Calculated properties

[HSE06] Lu2CH2 [I-4m2], on the lattice of Y2CH2: computed Eg = 1.29 eV
[PBE0] ZrSiO4 [P-4m2]: computed Eg = 4.55 eV [observed: ZrSiO4 (phase not stated): band gap = 6.5 eV]
[GW (G0W0 from PBE)] ordered ZnSe0.5Te0.5 [R3m, no. 160]: computed Eg = 1.28 eV [observed: ZnSe0.5Te0.5 (alloy, F-43m): band gap = 2.3 eV]
[AM05] Co3NiSi8 [Pm-3m, no. 221], under 16 GPa pressure: computed Eg = 0.00 eV
[PBE] ordered InP0.625Sb0.375 [Pm, no. 6]: computed Eg = 0.00 eV
[PBE] ordered Rh2Sb0.5As0.5 [R-3m, no. 166]: computed Eg = 0.00 eV
[PBE] WNbS2Te2 [P-6m2, no. 187]: computed Eg = 0.00 eV
[LDA (VWN)] half-Heusler YNiBi [F-43m, no. 216]: computed Eg = 0.20 eV